Crystal & System & Theory & Remark & E$_{t}$ − E$_{v}$ (+2/+1), a-Al$_{2}$O$_{3}$ [eV] & E$_{t}$ − E$_{v}$ (+1/0), a-Al$_{2}$O$_{3}$ [eV] \\
\hline
near-interface oxygen vacancy in a-Al$_{2}$O$_{3}$/a-SiO$_{2}$ & at a depth of 5.9 Å in amorphous SiO$_{2}$ from interface 1, 2-fold coordinated by Si & r²SCAN & one site in one model; not converged with the cell's size; the same calculation in HSE06 missed its lab check & 1.48 & 1.65 \\